Simulation summary

antipolar orthorhombic (Pbca) HfO2 doped with 6.25 cat.% Gd, charge-compensated by oxygen vacancies on 1.56% of the O sites, clamped to the polar phase's (001) plane at -2% biaxial strain, in its own lowest orientation, one quasi-random Hf30Gd2O63 cell
functional: DFT (PBEsol)
remark: not checked against measurements
smallest of the three pseudocubic lattice parameters: 4.935 Å
intermediate axis length of the pseudocubic unit cell: 5.142 Å
pseudocubic long-axis length: 5.251 Å

t-phase ZrO2 (P42/nmc) doped with 6.25% Y (cation-site basis) and 3.12% Cl (anion-site basis), stress-free, one quasi-random Zr30Y2O62Cl2 cell
functional: r²SCAN+rVV10
remark: not checked against measurements
smallest of the three pseudocubic lattice parameters: 5.136 Å
intermediate axis length of the pseudocubic unit cell: 5.154 Å
pseudocubic long-axis length: 5.273 Å

(Zn, W) co-doped monoclinic Hf0.5Zr0.5O2 (P21/c) with 6.25% Zn and 6.25% W on the cation sites, stress-free, one quasi-random Hf14Zr14Zn2W2O64 cell
functional: r²SCAN+rVV10
remark: not checked against measurements
smallest of the three pseudocubic lattice parameters: 5.095 Å
intermediate axis length of the pseudocubic unit cell: 5.186 Å
pseudocubic long-axis length: 5.259 Å

tetragonal P42/nmc phase of HfO2 in which yttrium replaces 12.5% of the cations, filling consecutive cation planes normal to the polar phase's b axis one at a time, and 3.12% of the oxygen atoms are removed for charge balance, stress-free, Hf28Y4O62 cell
functional: HSE06 hybrid DFT
remark: not checked against measurements; the tetragonal cell is distorted, and is tetragonal only on average
smallest of the three pseudocubic lattice parameters: 5.116 Å
intermediate axis length of the pseudocubic unit cell: 5.121 Å
pseudocubic long-axis length: 5.149 Å

t-phase Hf0.5Zr0.5O2 (P42/nmc) doped with 6.25% Sc (cation-site basis) and 3.12% H (anion-site basis), stress-free, one quasi-random Hf15Zr15Sc2O62H2 cell
functional: DFT (PBEsol)
remark: not checked against measurements
smallest of the three pseudocubic lattice parameters: 5.051 Å
intermediate axis length of the pseudocubic unit cell: 5.051 Å
pseudocubic long-axis length: 5.159 Å

non-polar orthorhombic (Pbcn) HfO2 with Al on 12.5% of the cation sites and Mo on 6.25% of the cation sites, stress-free, one quasi-random Hf26Al4Mo2O64 cell
functional: DFT-LDA
remark: not checked against measurements
smallest of the three pseudocubic lattice parameters: 4.819 Å
intermediate axis length of the pseudocubic unit cell: 5.070 Å
pseudocubic long-axis length: 5.572 Å

antipolar orthorhombic (Pbca) Hf0.5Zr0.5O2 doped with 3.12 cat.% Be, charge-compensated by oxygen vacancies on 1.56% of the O sites, clamped to the polar phase's (001) plane at 0% biaxial strain, in its own lowest orientation, one quasi-random Zr16Hf15BeO63 cell
functional: r²SCAN+rVV10
remark: not checked against measurements
smallest of the three pseudocubic lattice parameters: 5.015 Å
intermediate axis length of the pseudocubic unit cell: 5.038 Å
pseudocubic long-axis length: 5.244 Å

HfO2 in the tetragonal P42/nmc phase with 3.12% scandium and 3.12% vanadium substitution on the cation sublattice, stress-free, one quasi-random Hf30ScVO64 cell
functional: DFT (PBEsol)
remark: not checked against measurements
smallest of the three pseudocubic lattice parameters: 5.046 Å
intermediate axis length of the pseudocubic unit cell: 5.048 Å
pseudocubic long-axis length: 5.171 Å